Crystal & Case & Theory & Remark & Neon partial charge from Bader analysis [e] & Maximum displacement magnitude among the glass matrix atoms [Å] & Glass deformation energy E_def [eV] \\
\hline
TiSi2O6 (amorphous) & one Ne atom, at one cell's bottleneck, in a ring of 1 Ti, 7 Si and 8 O atoms, centred 1.75 Å from the nearest atom of the undisturbed glass, closest contact Ne to O 2.46 Å, at the transition state & r2SCAN+rVV10 & a learned potential made the glass & -0.03 & 1.01 & 0.15 \\
Y2Si2O7 (amorphous) & one Ne atom, at one cell's lowest site, centred 2.56 Å from the nearest atom of the undisturbed glass, closest contact Ne to O 2.60 Å, at rest & r2SCAN+rVV10 & a learned potential made the glass & -0.03 & 0.09 & 0.02 \\